1. non-crystalline SiCN hydrogenated to 21 at.% H (cell formula Si46N32C26H28), reaction Si-H + H2 → Si-H + H2 of one molecule with one Si-H bond, at one 1.49 Å bond picked as typical, with the attacked Si bonded to 1 H, 1 N and 2 C, and the leaving H to 1 Si, with the molecule beside it, before it reacts: r²SCAN+rVV10 (remark: the glass is a bond-switching model) distance of the departing hydrogen atom from the attacked silicon atom 1.48 Å, distance of the molecule's attacking hydrogen atom from the attacked silicon atom 3.58 Å, H–H separation between the attacking and transferring atoms of the molecule 0.75 Å, H(leaving)–H(transferred) distance 2.12 Å
2. a-Si:H supercell of composition H12Si108 (hydrogen atomic fraction 10%), reaction Si-H + CH3OH → Si-OCH3 + H2 of one molecule with one Si-H bond, at one 1.5 Å bond picked for a low transition state, with the attacked Si bonded to H at 1.50, Si at 2.32, Si at 2.36 and Si at 2.37 Å, and the leaving H to 1 Si, with the molecule beside it, before it reacts: r²SCAN+rVV10 (remark: a learned potential made the glass; other bonds change too) distance of the departing hydrogen atom from the attacked silicon atom 1.50 Å, internuclear distance r between the attacked silicon and the oxygen of the attacking molecule 3.83 Å, interatomic distance between the reacting molecule's O and the migrating H 0.98 Å, H(leaving)–H(transferred) distance 2.71 Å